Simulation summary

formula	space group	case	theory	remark	result
intermetallic Nb$_2$VAu	P4/mmm	(110) surface, thickness t = 6.8 Å	r²SCAN	-	surface energy γ 1.96 J m-2
yttrium platinum nickel silicide (Y$_2$PtNi$_3$Si$_4$)	P$\bar{4}$m2	bismuth on the silicon site (BiSi) (site 1 of 3), 1 out of 16	HSE03	-	average DOS within approximately ±0.4 eV of the Fermi level 0.381 states/eV per atom
scandium indium nitride (Sc$_2$In$_3$N$_5$)	R3m	-	GGA-PBEsol	-	incompressibility 141 GPa
CuZnF5	C2/c	O substituting for F (site 1 of 3), 1 in 20	LDA	not the ground state	calculated ε(lowest unoccupied) − ε(highest occupied) 0.000 eV